DFT results

Lu3C2 (space group No. 164); r2SCAN; volume 19.0 Å3/atom